formula & symmetry & theory & remark & lowest zone-center optical phonon frequency (negative if imaginary) [cm-1] \\
\hline
GaB2N2P & P3m1 & PBEsol & - & 165.4 \\
TiCrCN & R3m, #160 & PBEsol & not the ground state & 187.8 \\